Simulation summary

Calculations on PbAl2S4 in I422, No. 97 with GW (G0W0@HSE06) yield a calculated band gap of 3.19 eV. Calculations on Ni5InP in P4/mmm, No. 123 with AM05 yield an electronic DOS in a window of about ±0.2 eV centered on the Fermi energy of 0.227 states/eV per atom.